LuCo$_{4}$P$_{2}$ [No. 136] by SevenNet-l3i5 (machine-learned potential) => lowest optical phonon at the zone centre (negative if imaginary) 88.95 cm⁻¹
delta-titanium dihydride [No. 225], uniaxial strain ε = +2.4% along [111] by DFT-PBEsol => lowest optical phonon at the zone centre (negative if imaginary) 1099 cm⁻¹
HgZnSSe [No. 156], (0001) biaxial strain, ε$_{∥}$ = +1.6%, ε$_{⊥}$ = 0 by PET-MAD-S 1.6 (machine-learned potential) => lowest optical phonon at the zone centre (negative if imaginary) 20.94 cm⁻¹
MoSeTe [P-6m2], +1% biaxial strain in the (0001) plane by rev-vdW-DF2 => lowest optical phonon at the zone centre (negative if imaginary) 25.67 cm⁻¹